First-principles data

* tetragonal Zn2Fe2Ba2As3P [P4mm]: r²SCAN bulk modulus B 59 GPa